DFT results

Rb8EuTe5 in I-4, #82 was studied in DFT (PBE), where its maximum magnetic moment on an individual atom equals 6.92 Bohr magnetons, its saturation magnetization equals 0.11 T and its energy of the lowest non-ferromagnetic order relative to the ferromagnetic state equals 0.0 meV per magnetic atom.

Sr2FeCrO6 in P1, #1 was studied in r2SCAN+U, where its maximum magnetic moment on an individual atom equals 3.84 Bohr magnetons, its saturation magnetization equals 0.00 T and its energy of the lowest non-ferromagnetic order relative to the ferromagnetic state equals -3 meV per magnetic atom.

LiMn2O2(PO4) in P-1, #2 was studied in r2SCAN+U (remark: the magnetic order is undecided), where its maximum magnetic moment on an individual atom equals 4.15 Bohr magnetons, its saturation magnetization equals 0.00 T and its energy of the lowest non-ferromagnetic order relative to the ferromagnetic state equals 0.0 meV per magnetic atom.

Within r2SCAN+U, He2NiFeF6 in P4/mmm, #123 is found to have a maximum magnetic moment on an individual atom of 4.03 Bohr magnetons and a magnitude of the spin polarization at the Fermi level of 100 %.

Within r2SCAN+U, Cs2VF5 in P4/mmm, #123 is found to have a maximum magnetic moment on an individual atom of 1.52 Bohr magnetons, a saturation magnetization of 0.00 T and an energy of the lowest non-ferromagnetic order relative to the ferromagnetic state of -10 meV per magnetic atom.

Sc2Cm4O9 in C2/m, #12 was studied in r2SCAN meta-GGA, where its maximum magnetic moment on an individual atom equals 6.33 Bohr magnetons, its saturation magnetization equals 0.00 T and its energy of the lowest non-ferromagnetic order relative to the ferromagnetic state equals -24 meV per magnetic atom.

LiNiF3 in R-3 was studied in r2SCAN+rVV10 (remark: the magnetic order is undecided), where its maximum magnetic moment on an individual atom equals 1.71 Bohr magnetons, its saturation magnetization equals 0.00 T and its energy of the lowest non-ferromagnetic order relative to the ferromagnetic state equals 0.0 meV per magnetic atom.

K2MnO2 in Immm, #71 was studied in r2SCAN meta-GGA, where its maximum magnetic moment on an individual atom equals 2.61 Bohr magnetons, its saturation magnetization equals 0.00 T and its energy of the lowest non-ferromagnetic order relative to the ferromagnetic state equals -40 meV per magnetic atom.

Within r2SCAN meta-GGA, CuMn2F6 in C2/m is found to have a maximum magnetic moment on an individual atom of 4.11 Bohr magnetons, a saturation magnetization of 0.96 T and an energy of the lowest non-ferromagnetic order relative to the ferromagnetic state of 10 meV per magnetic atom.

Within DFT (PBE), LiCrC in F-43m is found to have a maximum magnetic moment on an individual atom of 1.72 Bohr magnetons, a saturation magnetization of 0.79 T, a magnitude of the spin polarization at the Fermi level of 7 % and an energy of the lowest non-ferromagnetic order relative to the ferromagnetic state of 56 meV per magnetic atom.

Within r2SCAN meta-GGA, FeRhF8 in C2/m, #12 is found to have a maximum magnetic moment on an individual atom of 4.01 Bohr magnetons, a saturation magnetization of 0.00 T and an energy of the lowest non-ferromagnetic order relative to the ferromagnetic state of -37 meV per magnetic atom.

Mn3Fe2CrO8 in R3m was studied in r2SCAN+U (remark: the magnetic order is undecided), where its maximum magnetic moment on an individual atom equals 4.08 Bohr magnetons, its saturation magnetization equals 0.98 T and its energy of the lowest non-ferromagnetic order relative to the ferromagnetic state equals -143 meV per magnetic atom.

Within r2SCAN+U+rVV10, Cs2CoMnCl6 in P-3m1, #164 (remark: the magnetic order is undecided) is found to have a maximum magnetic moment on an individual atom of 4.46 Bohr magnetons, a saturation magnetization of 0.09 T and an energy of the lowest non-ferromagnetic order relative to the ferromagnetic state of -5 meV per magnetic atom.

Within r2SCAN meta-GGA, K9Rh2O9 in C2/m, #12 is found to have a maximum magnetic moment on an individual atom of 1.30 Bohr magnetons, a saturation magnetization of 0.00 T and an energy of the lowest non-ferromagnetic order relative to the ferromagnetic state of -25 meV per magnetic atom.

Within r2SCAN+U, Mn7Al2O10 in P1, #1 is found to have a maximum magnetic moment on an individual atom of 3.97 Bohr magnetons, a saturation magnetization of 0.00 T and an energy of the lowest non-ferromagnetic order relative to the ferromagnetic state of -140 meV per magnetic atom.

Within r2SCAN+U, Rb3CrCl5 in C2/c, #15 (remark: the magnetic order is undecided) is found to have a maximum magnetic moment on an individual atom of 3.41 Bohr magnetons, a saturation magnetization of 0.17 T and an energy of the lowest non-ferromagnetic order relative to the ferromagnetic state of 0.0 meV per magnetic atom.

Li4Fe2Zr2O9 in P-1, #2 was studied in r2SCAN+U, where its maximum magnetic moment on an individual atom equals 3.96 Bohr magnetons, its saturation magnetization equals 0.00 T and its energy of the lowest non-ferromagnetic order relative to the ferromagnetic state equals -4 meV per magnetic atom.

Within r2SCAN meta-GGA, CrFeBe4 in F-43m is found to have a maximum magnetic moment on an individual atom of 2.34 Bohr magnetons, a saturation magnetization of 0.00 T, a magnitude of the spin polarization at the Fermi level of 0.0 % and an energy of the lowest non-ferromagnetic order relative to the ferromagnetic state of -21 meV per magnetic atom.

Within r2SCAN meta-GGA, LiRuO3 in R-3 is found to have a maximum magnetic moment on an individual atom of 1.44 Bohr magnetons, a saturation magnetization of 0.00 T and an energy of the lowest non-ferromagnetic order relative to the ferromagnetic state of -114 meV per magnetic atom.

Rb2WBr6 in P4/mnc, #128 was studied in r2SCAN+U+rVV10, where its maximum magnetic moment on an individual atom equals 1.40 Bohr magnetons, its saturation magnetization equals 0.00 T and its energy of the lowest non-ferromagnetic order relative to the ferromagnetic state equals -5 meV per magnetic atom.

Within DFT (PBE), MnSe in P63mc is found to have a maximum magnetic moment on an individual atom of 4.03 Bohr magnetons, a saturation magnetization of 0.00 T and an energy of the lowest non-ferromagnetic order relative to the ferromagnetic state of -220 meV per magnetic atom.

LaScGe3 in P63/mmc was studied in r2SCAN meta-GGA, where its maximum magnetic moment on an individual atom equals 0.16 Bohr magnetons, its saturation magnetization equals 0.04 T, its magnitude of the spin polarization at the Fermi level equals 18 % and its energy of the lowest non-ferromagnetic order relative to the ferromagnetic state equals 9 meV per magnetic atom.

TaVC2 in R-3m was studied in r2SCAN meta-GGA, where its maximum magnetic moment on an individual atom equals 0.35 Bohr magnetons and its magnitude of the spin polarization at the Fermi level equals 0.0 %.

Within r2SCAN meta-GGA, ZnCo4Fe3O8 in Pmm2 is found to have a maximum magnetic moment on an individual atom of 3.49 Bohr magnetons and a saturation magnetization of 0.00 T.

MnCoAs in Pnma was studied in r2SCAN meta-GGA, where its maximum magnetic moment on an individual atom equals 3.69 Bohr magnetons, its saturation magnetization equals 0.90 T, its magnitude of the spin polarization at the Fermi level equals 7 % and its energy of the lowest non-ferromagnetic order relative to the ferromagnetic state equals 31 meV per magnetic atom.

Within r2SCAN meta-GGA, K2Mn3S4 in P2/c is found to have a maximum magnetic moment on an individual atom of 4.08 Bohr magnetons, a saturation magnetization of 0.00 T and an energy of the lowest non-ferromagnetic order relative to the ferromagnetic state of -314 meV per magnetic atom.

LiCrVTe3 in R3c, #161 was studied in r2SCAN+rVV10, where its maximum magnetic moment on an individual atom equals 3.43 Bohr magnetons, its saturation magnetization equals 0.52 T, its magnitude of the spin polarization at the Fermi level equals 99 % and its energy of the lowest non-ferromagnetic order relative to the ferromagnetic state equals 50.4 meV per magnetic atom.

Within r2SCAN+U, Sr2FeSbO6 in C2/m is found to have a maximum magnetic moment on an individual atom of 4.01 Bohr magnetons, a saturation magnetization of 0.00 T and an energy of the lowest non-ferromagnetic order relative to the ferromagnetic state of -45 meV per magnetic atom.

Within DFT (PBE), NiAs-type CrTe in P63/mmc is found to have a maximum magnetic moment on an individual atom of 3.65 Bohr magnetons, a saturation magnetization of 0.97 T, a magnitude of the spin polarization at the Fermi level of 39 % and an energy of the lowest non-ferromagnetic order relative to the ferromagnetic state of 18 meV per magnetic atom. Experimentally, CrTe (P63/mmc) has an ordered moment of 2.45 μB (NiAs type, for Cr) and a saturation magnetisation of 0.31 T (hexagonal pyrrhotite structure, 298 K).

Li4Mn5O11 in P-1, #2 was studied in r2SCAN+U, where its maximum magnetic moment on an individual atom equals 3.28 Bohr magnetons, its saturation magnetization equals 0.06 T and its energy of the lowest non-ferromagnetic order relative to the ferromagnetic state equals -14 meV per magnetic atom.

Within r2SCAN meta-GGA, Cu7O8 in Immm is found to have a maximum magnetic moment on an individual atom of 0.72 Bohr magnetons, a saturation magnetization of 0.08 T, a magnitude of the spin polarization at the Fermi level of 15 % and an energy of the lowest non-ferromagnetic order relative to the ferromagnetic state of -38.5 meV per magnetic atom.

Within r2SCAN meta-GGA, NpPt15Al4 in P3m1, #156 is found to have a maximum magnetic moment on an individual atom of 2.79 Bohr magnetons and a magnitude of the spin polarization at the Fermi level of 0.0 %.